Calculated properties

[DFT (LDA)] Pb₄Ge₂TeSe₅ [C2/m] (remark: doubtful: it includes the strain energy of another functional's geometry): energy of mixing from Pb2GeTe3 and Pb2GeSe3 in the Immm structure = 2.353 meV/atom